## gaseous AlMe3(SMe2), name: (dimethyl sulfide)trimethylaluminium
ωB97M-V//ωB97X-D3(BJ) results
ΔE_relax (cation, neutral geometry → cation geometry): -0.99 eV

## gaseous Sn(O)Me, name: methyloxotin
ωB97M-V//ωB97X-D3(BJ) results
remark: spin-contaminated
change in cation energy upon geometry optimization from the neutral structure (cation rearranges): -3.75 eV